Q: What does OFR2 give for monoclinic TaCl3Br (C2/m, #12) (remark: doubtful)?
A: The m_h* (harmonic average over directions) is 8.608 mₑ.